Relaxed structures from a DFT study of interstitial Ag at the perfect screw dislocation in Ge (Fd-3m)

They can include metastable forms and reference structures, such as a clean host or a free molecule. Learned potentials proposed many of the starting structures, and made any amorphous part.

The defect in the dipole's cell (AgGe576, net moment 0.8 μB), relaxed in r2SCAN:
577
Lattice="21.2816 -19.7002 2.0054 20.7081 19.7002 -2.014 0 0 16.0607" pbc="T T T"
Ge 30.172 10.257 -1.001
Ge 27.836 9.492 -0.769
Ge 13.868 6.899 -0.661
Ge 13.875 9.357 -0.728
Ge 25.518 6.2 -0.558
Ge 16.191 10.2 -0.584
Ge 23.174 10.289 -0.566
Ge 16.193 12.659 -0.554
Ge 25.487 13.595 -0.608
Ge 18.553 6.138 -0.489
Ge 20.866 6.984 -0.477
Ge 20.857 9.444 -0.522
Ge 23.167 12.75 -0.515
Ge 18.506 13.505 -0.472
Ge 18.584 3.681 -0.341
Ge 18.486 15.964 -0.333
Ge 20.789 16.823 -0.311
Ge 20.723 19.277 -0.052
Ge 14.188 -0.474 0.049
Ge 16.446 0.38 -0.034
Ge 40.834 0.407 -0.001
Ge 5.838 0.474 0.09
Ge 30.049 0.562 0.308
Ge 25.743 -3.669 0.407
Ge 14.115 -2.938 0.371
Ge 5.713 2.921 0.376
Ge 36.078 3.627 0.397
Ge 33.765 2.761 0.534
Ge 28.06 -2.823 0.559
Ge 8.047 3.668 0.629
Ge 11.827 -6.295 0.746
Ge 11.836 -3.875 0.665
Ge 8.046 6.146 0.734
Ge 30.465 -6.985 0.876
Ge 31.35 6.977 0.884
Ge 10.361 9.411 1.012
Ge 31.358 9.437 0.955
Ge 9.473 -6.983 1.085
Ge 10.361 6.946 1.093
Ge 32.793 -6.218 1.227
Ge 28.996 6.284 1.215
Ge 12.701 10.172 1.239
Ge 32.815 -3.757 1.326
Ge 28.984 3.862 1.293
Ge 26.672 10.303 1.286
Ge 26.674 12.768 1.348
Ge 7.065 -2.771 1.439
Ge 12.753 2.798 1.406
Ge 15.051 6.107 1.399
Ge 17.364 9.399 1.442
Ge 24.348 9.478 1.424
Ge 15.02 13.468 1.443
Ge 22.038 6.171 1.539
Ge 17.371 6.94 1.493
Ge 24.351 7.018 1.458
Ge 19.68 10.243 1.487
Ge 19.671 12.701 1.531
Ge 21.984 13.547 1.519
Ge 4.751 -3.638 1.564
Ge 35.13 -2.955 1.582
Ge 26.707 2.922 1.592
Ge 15.071 3.645 1.553
Ge 10.754 -0.568 1.674
Ge 19.755 2.858 1.704
Ge 22.06 3.711 1.681
Ge 21.953 16.004 1.666
Ge 35.064 -0.506 1.876
Ge 26.631 0.458 1.92
Ge 17.532 -0.454 2.038
Ge 24.372 -0.398 1.998
Ge 2.295 0.439 1.991
Ge 12.971 0.37 1.965
Ge 19.829 0.404 1.985
Ge 37.356 0.376 1.984
Ge 6.971 -0.34 2.122
Ge 20.048 -16.839 2.272
Ge 22.351 -15.983 2.295
Ge 22.232 -3.7 2.302
Ge 17.592 -2.911 2.276
Ge 24.537 -2.845 2.344
Ge 37.27 2.825 2.348
Ge 22.323 -13.525 2.433
Ge 19.954 -7.001 2.438
Ge 22.268 -6.157 2.449
Ge 15.286 -3.756 2.381
Ge 4.545 3.741 2.39
Ge 17.659 -12.763 2.476
Ge 24.637 -12.686 2.512
Ge 17.649 -10.302 2.528
Ge 24.634 -10.226 2.544
Ge 19.966 -9.46 2.482
Ge 15.301 -6.212 2.523
Ge 15.339 -13.605 2.57
Ge 26.954 -6.926 2.619
Ge 10.625 -2.894 2.611
Ge 12.985 -9.495 2.735
Ge 26.95 -9.384 2.685
Ge 12.988 -7.045 2.741
Ge 29.309 -3.66 2.684
Ge 32.55 3.652 2.66
Ge 29.292 -6.133 2.814
Ge 9.2 3.006 2.763
Ge 32.546 6.119 2.811
Ge 30.081 0.613 2.913
Ge 9.102 0.596 3.049
Ge 30.175 10.273 3.018
Ge 33.993 -7.08 3.237
Ge 8.3 -6.125 3.163
Ge 30.201 3.02 3.214
Ge 11.549 6.111 3.172
Ge 8.316 -3.652 3.284
Ge 31.638 -2.942 3.313
Ge 11.552 3.641 3.317
Ge 27.836 7.039 3.277
Ge 13.867 9.393 3.305
Ge 27.842 9.495 3.269
Ge 13.873 6.928 3.368
Ge 16.192 10.208 3.435
Ge 23.171 10.28 3.449
Ge 25.484 13.581 3.399
Ge 18.546 6.13 3.526
Ge 25.52 6.207 3.461
Ge 20.861 6.977 3.536
Ge 20.855 9.436 3.492
Ge 16.186 12.666 3.466
Ge 23.167 12.739 3.498
Ge 18.498 13.514 3.548
Ge 36.297 -3.775 3.586
Ge 3.547 -2.837 3.635
Ge 16.263 2.818 3.62
Ge 25.533 3.75 3.589
Ge 38.599 -2.916 3.697
Ge 23.231 2.896 3.709
Ge 18.574 3.671 3.673
Ge 18.475 15.974 3.689
Ge 20.779 16.827 3.711
Ge 38.549 -0.459 3.948
Ge 27.968 -0.342 3.872
Ge 3.381 -0.393 3.989
Ge 20.996 -0.422 4.02
Ge 16.307 0.371 3.992
Ge 23.275 0.441 3.987
Ge 34.025 0.384 3.972
Ge 40.846 0.402 3.997
Ge 20.697 19.279 3.996
Ge 31.823 -0.598 4.099
Ge 13.988 -0.49 4.1
Ge 5.638 0.461 4.074
Ge 23.523 -16.807 4.276
Ge 18.873 -16.025 4.315
Ge 18.762 -3.732 4.301
Ge 21.067 -2.877 4.277
Ge 18.79 -6.189 4.439
Ge 25.743 -3.643 4.414
Ge 14.113 -2.938 4.386
Ge 5.713 2.923 4.394
Ge 36.081 3.649 4.418
Ge 18.838 -13.565 4.461
Ge 25.807 -13.503 4.523
Ge 21.153 -12.719 4.451
Ge 21.142 -10.259 4.492
Ge 23.461 -9.418 4.536
Ge 16.476 -7.028 4.518
Ge 23.452 -6.956 4.482
Ge 28.059 -2.778 4.535
Ge 14.168 -12.783 4.625
Ge 16.481 -9.487 4.552
Ge 25.772 -6.11 4.579
Ge 11.78 -3.686 4.642
Ge 33.768 2.802 4.56
Ge 28.129 -12.69 4.696
Ge 14.166 -10.328 4.692
Ge 28.128 -10.233 4.709
Ge 11.782 -6.165 4.748
Ge 7.992 3.859 4.686
Ge 8.002 6.279 4.765
Ge 30.462 -6.993 4.891
Ge 31.358 6.964 4.885
Ge 30.457 -9.453 4.965
Ge 10.363 9.428 5.028
Ge 31.357 9.427 4.963
Ge 9.467 -6.963 5.111
Ge 10.357 6.966 5.102
Ge 32.82 -6.313 5.217
Ge 29.034 6.186 5.231
Ge 32.836 -3.897 5.286
Ge 29.019 3.719 5.311
Ge 12.69 10.214 5.285
Ge 26.659 10.316 5.303
Ge 7.075 -2.813 5.421
Ge 15.051 6.088 5.414
Ge 24.344 9.473 5.442
Ge 26.66 12.772 5.369
Ge 12.763 2.758 5.453
Ge 17.37 6.935 5.51
Ge 24.347 7.014 5.475
Ge 17.365 9.397 5.457
Ge 19.683 10.241 5.5
Ge 19.677 12.701 5.542
Ge 15.016 13.479 5.468
Ge 21.992 13.55 5.531
Ge 4.758 -3.659 5.568
Ge 35.112 -2.964 5.587
Ge 26.703 2.93 5.603
Ge 15.079 3.621 5.573
Ge 22.033 6.172 5.554
Ge 9.071 0.55 5.691
Ge 19.752 2.858 5.716
Ge 22.057 3.714 5.692
Ge 21.964 16.011 5.676
Ge 35.18 -0.509 5.912
Ge 26.806 0.481 5.884
Ge 17.536 -0.457 6.003
Ge 6.856 -0.387 5.987
Ge 24.494 -0.39 5.998
Ge 19.82 0.403 5.974
Ge 37.434 0.371 6.013
Ge 12.853 0.324 6.13
Ge 2.29 0.437 6.061
Ge 20.05 -16.844 6.285
Ge 22.355 -15.994 6.307
Ge 22.246 -3.689 6.319
Ge 17.587 -2.911 6.282
Ge 22.328 -13.534 6.447
Ge 15.283 -3.76 6.4
Ge 24.558 -2.836 6.366
Ge 37.276 2.818 6.357
Ge 4.542 3.741 6.403
Ge 17.663 -12.753 6.494
Ge 24.642 -12.692 6.528
Ge 17.654 -10.293 6.545
Ge 19.971 -9.452 6.5
Ge 19.961 -6.993 6.457
Ge 15.302 -6.217 6.529
Ge 22.277 -6.148 6.466
Ge 15.345 -13.59 6.594
Ge 24.632 -10.234 6.559
Ge 26.947 -6.955 6.626
Ge 9.202 2.874 6.631
Ge 12.98 -9.492 6.718
Ge 26.957 -9.42 6.692
Ge 12.98 -7.033 6.704
Ge 29.262 -3.669 6.661
Ge 31.699 -0.626 6.68
Ge 32.535 3.662 6.688
Ge 29.269 -6.138 6.821
Ge 10.627 -3.022 6.774
Ge 32.532 6.13 6.831
Ge 30.173 10.256 7.029
Ge 10.725 -0.613 7.063
Ge 8.28 -6.124 7.189
Ge 31.608 -3.016 7.183
Ge 11.529 6.107 7.179
Ge 33.972 -7.025 7.299
Ge 8.277 -3.656 7.333
Ge 30.211 2.961 7.313
Ge 11.512 3.634 7.3
Ge 27.835 7.031 7.256
Ge 13.872 9.363 7.306
Ge 27.84 9.482 7.262
Ge 13.867 6.903 7.372
Ge 16.189 10.204 7.448
Ge 25.489 13.592 7.425
Ge 18.555 6.137 7.543
Ge 25.522 6.199 7.472
Ge 20.859 9.442 7.51
Ge 23.176 10.287 7.465
Ge 16.19 12.665 7.479
Ge 23.17 12.748 7.516
Ge 36.28 -3.765 7.599
Ge 3.569 -2.839 7.64
Ge 16.282 2.824 7.646
Ge 25.532 3.741 7.611
Ge 20.868 6.983 7.554
Ge 18.504 13.507 7.559
Ge 38.582 -2.911 7.723
Ge 23.227 2.893 7.718
Ge 18.586 3.68 7.691
Ge 18.48 15.966 7.695
Ge 20.784 16.823 7.718
Ge 33.791 0.319 7.84
Ge 30.02 0.594 7.922
Ge 38.521 -0.458 8.011
Ge 3.523 -0.391 8.01
Ge 20.984 -0.422 8.014
Ge 27.825 -0.4 8.016
Ge 16.447 0.378 7.999
Ge 23.285 0.436 7.963
Ge 40.807 0.405 8.038
Ge 20.717 19.278 7.976
Ge 14.189 -0.475 8.08
Ge 5.84 0.475 8.122
Ge 23.517 -16.805 8.303
Ge 18.873 -16.023 8.328
Ge 18.757 -3.726 8.312
Ge 21.063 -2.876 8.289
Ge 25.75 -3.663 8.435
Ge 14.115 -2.939 8.402
Ge 5.715 2.922 8.407
Ge 36.065 3.622 8.422
Ge 18.84 -13.565 8.473
Ge 25.81 -13.501 8.547
Ge 21.154 -12.721 8.462
Ge 21.143 -10.262 8.506
Ge 23.461 -9.42 8.55
Ge 16.468 -7.027 8.534
Ge 23.451 -6.961 8.499
Ge 18.783 -6.185 8.453
Ge 14.155 -12.765 8.642
Ge 16.477 -9.486 8.568
Ge 25.772 -6.125 8.592
Ge 28.073 -2.822 8.581
Ge 33.746 2.752 8.553
Ge 14.15 -10.299 8.705
Ge 11.837 -3.876 8.696
Ge 8.048 3.671 8.659
Ge 28.124 -12.665 8.764
Ge 28.125 -10.211 8.755
Ge 11.827 -6.295 8.777
Ge 8.047 6.15 8.764
Ge 30.453 -6.969 8.902
Ge 31.353 6.971 8.913
Ge 30.462 -9.438 8.983
Ge 10.36 9.42 9.04
Ge 31.358 9.432 8.985
Ge 9.473 -6.985 9.116
Ge 10.361 6.952 9.122
Ge 29.003 6.263 9.246
Ge 32.762 -6.153 9.254
Ge 32.767 -3.653 9.35
Ge 28.988 3.832 9.318
Ge 12.695 10.198 9.262
Ge 26.676 10.293 9.318
Ge 12.754 2.797 9.436
Ge 15.052 6.104 9.427
Ge 26.676 12.761 9.379
Ge 7.067 -2.772 9.47
Ge 17.372 6.94 9.523
Ge 24.356 7.014 9.489
Ge 17.365 9.399 9.471
Ge 24.35 9.474 9.455
Ge 19.681 10.243 9.516
Ge 15.013 13.484 9.471
Ge 21.985 13.547 9.548
Ge 4.753 -3.64 9.595
Ge 35.11 -2.941 9.612
Ag 31.614 -0.453 9.644
Ge 26.704 2.923 9.623
Ge 15.072 3.643 9.582
Ge 22.041 6.169 9.57
Ge 19.672 12.701 9.559
Ge 10.755 -0.569 9.705
Ge 19.759 2.856 9.734
Ge 22.065 3.709 9.711
Ge 21.954 16.004 9.693
Ge 34.946 -0.497 9.911
Ge 24.394 -0.398 10.028
Ge 2.291 0.44 10.019
Ge 12.971 0.369 9.995
Ge 19.839 0.403 10.014
Ge 37.282 0.384 10.017
Ge 26.66 0.465 9.955
Ge 17.539 -0.455 10.067
Ge 6.974 -0.34 10.152
Ge 20.04 -16.84 10.304
Ge 22.346 -15.984 10.326
Ge 22.236 -3.699 10.332
Ge 17.594 -2.912 10.306
Ge 15.287 -3.756 10.411
Ge 24.543 -2.847 10.376
Ge 37.25 2.831 10.382
Ge 4.545 3.742 10.42
Ge 22.321 -13.525 10.463
Ge 17.654 -12.766 10.506
Ge 24.636 -12.684 10.542
Ge 19.965 -9.461 10.513
Ge 19.954 -7.001 10.469
Ge 22.269 -6.157 10.48
Ge 15.331 -13.608 10.597
Ge 17.647 -10.304 10.558
Ge 24.634 -10.223 10.575
Ge 15.301 -6.213 10.553
Ge 10.626 -2.895 10.642
Ge 26.951 -9.378 10.716
Ge 26.954 -6.918 10.652
Ge 29.311 -3.641 10.725
Ge 32.551 3.64 10.698
Ge 12.985 -9.498 10.766
Ge 12.988 -7.047 10.771
Ge 29.293 -6.12 10.85
Ge 9.201 3.007 10.793
Ge 32.542 6.111 10.844
Ge 30.176 10.267 11.049
Ge 9.104 0.597 11.079
Ge 8.3 -6.127 11.194
Ge 11.55 6.113 11.2
Ge 33.979 -7.044 11.256
Ge 8.317 -3.654 11.316
Ge 30.197 3.037 11.266
Ge 11.552 3.642 11.346
Ge 27.845 7.018 11.314
Ge 13.867 9.396 11.321
Ge 27.846 9.48 11.302
Ge 31.606 -2.83 11.414
Ge 30.038 0.63 11.361
Ge 13.873 6.93 11.39
Ge 25.484 13.58 11.427
Ge 25.522 6.203 11.494
Ge 20.855 9.436 11.521
Ge 16.191 10.212 11.46
Ge 23.172 10.279 11.478
Ge 16.185 12.67 11.489
Ge 23.167 12.739 11.527
Ge 36.287 -3.757 11.618
Ge 16.264 2.816 11.649
Ge 25.536 3.746 11.627
Ge 18.547 6.129 11.555
Ge 20.862 6.976 11.565
Ge 18.499 13.515 11.573
Ge 38.593 -2.911 11.724
Ge 3.548 -2.836 11.662
Ge 23.233 2.893 11.741
Ge 18.575 3.669 11.701
Ge 18.478 15.975 11.712
Ge 20.782 16.827 11.736
Ge 38.526 -0.453 11.966
Ge 3.383 -0.392 12.014
Ge 21.004 -0.423 12.049
Ge 27.896 -0.385 11.965
Ge 16.308 0.37 12.019
Ge 23.287 0.438 12.02
Ge 40.832 0.405 12.016
Ge 20.7 19.281 12.012
Ge 13.989 -0.491 12.129
Ge 33.955 0.384 12.081
Ge 5.639 0.461 12.101
Ge 23.522 -16.807 12.306
Ge 18.861 -16.028 12.345
Ge 18.762 -3.732 12.331
Ge 21.068 -2.878 12.307
Ge 14.113 -2.94 12.416
Ge 5.713 2.923 12.423
Ge 18.831 -13.568 12.492
Ge 21.148 -12.723 12.481
Ge 21.138 -10.262 12.523
Ge 16.475 -7.03 12.548
Ge 23.447 -6.961 12.515
Ge 18.789 -6.19 12.47
Ge 25.729 -3.656 12.454
Ge 36.07 3.65 12.458
Ge 25.808 -13.501 12.553
Ge 16.479 -9.49 12.582
Ge 23.457 -9.422 12.567
Ge 25.766 -6.119 12.614
Ge 28.048 -2.813 12.592
Ge 31.756 -0.544 12.595
Ge 33.752 2.81 12.62
Ge 14.164 -12.788 12.657
Ge 28.13 -12.686 12.726
Ge 14.163 -10.332 12.723
Ge 28.13 -10.228 12.739
Ge 11.78 -3.688 12.672
Ge 7.992 3.858 12.715
Ge 11.782 -6.167 12.778
Ge 8.002 6.278 12.794
Ge 30.467 -6.984 12.924
Ge 31.356 6.955 12.923
Ge 30.46 -9.446 12.995
Ge 31.356 9.421 12.996
Ge 9.467 -6.967 13.142
Ge 10.357 6.965 13.13
Ge 10.366 9.425 13.056
Ge 32.822 -6.287 13.251
Ge 32.855 -3.861 13.34
Ge 29.035 6.172 13.284
Ge 12.697 10.202 13.305
Ge 26.659 10.316 13.329
Ge 29.024 3.697 13.396
Ge 15.05 6.089 13.439
Ge 26.659 12.772 13.397
Ge 7.075 -2.813 13.451
Ge 12.763 2.758 13.482
Ge 17.369 6.935 13.537
Ge 24.346 7.014 13.506
Ge 17.364 9.397 13.483
Ge 24.344 9.474 13.471
Ge 19.682 10.242 13.528
Ge 15.022 13.476 13.495
Ge 4.758 -3.659 13.596
Ge 35.131 -2.934 13.635
Ge 26.7 2.925 13.644
Ge 15.079 3.622 13.6
Ge 22.033 6.172 13.583
Ge 19.676 12.703 13.569
Ge 21.991 13.551 13.559
Ge 9.071 0.55 13.721
Ge 19.751 2.858 13.745
Ge 22.056 3.714 13.722
Ge 21.964 16.012 13.704
Ge 17.535 -0.457 14.031
Ge 35.205 -0.476 13.97
Ge 6.855 -0.387 14.016
Ge 19.818 0.402 14
Ge 37.458 0.382 14.046
Ge 26.781 0.478 13.968
Ge 24.479 -0.393 14.05
Ge 2.291 0.438 14.082
Ge 12.853 0.324 14.158
Ge 20.046 -16.843 14.313
Ge 22.352 -15.994 14.335
Ge 17.586 -2.912 14.312
Ge 15.283 -3.761 14.43
Ge 22.239 -3.692 14.352
Ge 24.548 -2.841 14.404
Ge 37.283 2.826 14.39
Ge 4.542 3.74 14.432
Ge 22.326 -13.535 14.476
Ge 17.659 -12.754 14.526
Ge 19.968 -9.454 14.531
Ge 19.958 -6.996 14.488
Ge 22.273 -6.151 14.498
Ge 15.341 -13.591 14.629
Ge 24.641 -12.693 14.557
Ge 17.651 -10.295 14.576
Ge 24.631 -10.235 14.589
Ge 15.301 -6.219 14.56
Ge 12.979 -9.497 14.75
Ge 26.957 -9.423 14.724
Ge 12.979 -7.036 14.735
Ge 26.947 -6.958 14.661
Ge 29.272 -3.681 14.722
Ge 9.201 2.874 14.66
Ge 32.508 3.64 14.747
Ge 10.626 -3.023 14.804
Ge 29.274 -6.149 14.86
Ge 32.525 6.115 14.871
Ge 10.725 -0.613 15.092
Ge 8.279 -6.124 15.219
Ge 31.774 -0.669 15.178
Ge 11.529 6.105 15.208
Ge 33.985 -7.042 15.317
Ge 31.631 -3.081 15.289
Ge 11.512 3.632 15.329
Ge 27.827 7.043 15.289
Ge 8.276 -3.656 15.363
Ge 30.197 2.881 15.407
Ge 36.299 -3.768 15.631
Ge 25.527 3.743 15.649
Ge 3.568 -2.838 15.668
Ge 16.28 2.826 15.675
Ge 38.599 -2.912 15.751
Ge 23.221 2.893 15.75
Ge 33.905 0.327 15.947
Ge 38.561 -0.459 16.03
Ge 3.519 -0.391 16.038
Ge 20.967 -0.423 16.046
Ge 23.262 0.437 16.001
Ge 27.842 -0.396 16.065
Ge 23.517 -16.805 16.33
Ge 18.752 -3.728 16.344
Ge 21.057 -2.877 16.321
Ge 18.878 -16.019 16.358
Ge 18.842 -13.562 16.504
Ge 21.155 -12.72 16.492
Ge 21.143 -10.262 16.536
Ge 23.449 -6.964 16.529
Ge 18.78 -6.187 16.484
Ge 25.81 -13.503 16.577
Ge 16.474 -9.489 16.599
Ge 23.46 -9.422 16.58
Ge 16.465 -7.03 16.565
Ge 25.768 -6.13 16.624
Ge 14.149 -12.774 16.677
Ge 14.146 -10.305 16.737
Ge 28.123 -12.669 16.793
Ge 28.125 -10.217 16.786
Ge 30.463 -9.449 17.014
